Calculated properties

Task: estimate the r²SCAN, from the elastic constants result for NaTaN2 (R-3m, No. 166).
Answer: v_L (polycrystal) 5.98 km s⁻¹, transverse elastic wave velocity v_t of the polycrystalline material 3.63 km s⁻¹ and θ_D from the elastic constants C_ij 500 K

Q: What does r²SCAN, from the elastic constants give for RbSrBiO3 (P63, No. 173)?
A: The v_L (polycrystal) is 3.68 km s⁻¹, the transverse elastic wave velocity v_t of the polycrystalline material is 2.10 km s⁻¹ and the θ_D from the elastic constants C_ij is 249 K.

Q: What does r²SCAN+rVV10, from the elastic constants give for TlGaSn2Se6 (P1, No. 1)?
A: The v_L (polycrystal) is 2.52 km s⁻¹, the transverse elastic wave velocity v_t of the polycrystalline material is 1.34 km s⁻¹ and the θ_D from the elastic constants C_ij is 138 K.

Task: estimate the r²SCAN, from the elastic constants result for CsLaO2 (P63/mmc, No. 194).
Answer: v_L (polycrystal) 4.32 km s⁻¹, transverse elastic wave velocity v_t of the polycrystalline material 2.27 km s⁻¹ and θ_D from the elastic constants C_ij 265 K

Task: estimate the r²SCAN+rVV10, from the elastic constants result for NbS2Cl2 (C2/m).
Answer: v_L (polycrystal) 3.98 km s⁻¹, transverse elastic wave velocity v_t of the polycrystalline material 2.31 km s⁻¹ and θ_D from the elastic constants C_ij 243 K

Task: estimate the r²SCAN, from the elastic constants result for K4MgZnO4 (I222, No. 23).
Answer: v_L (polycrystal) 4.87 km s⁻¹, transverse elastic wave velocity v_t of the polycrystalline material 2.30 km s⁻¹ and θ_D from the elastic constants C_ij 294 K